Calculated properties

Compound & Theory & Remark & Dimer formation energy from two monomers per dimer, negative if bound [eV] \\
\hline
gaseous AlF(NMe2)2 & ωB97M-V//r2SCAN+rVV10 & only r2SCAN+rVV10 has a lab check's verdict & -2.69 \\
gaseous InI3 & RPBE//r2SCAN+rVV10 & only r2SCAN+rVV10 has a lab check's verdict & -0.48 \\
gaseous GaHF2 & r2SCAN+rVV10 & - & -1.89 \\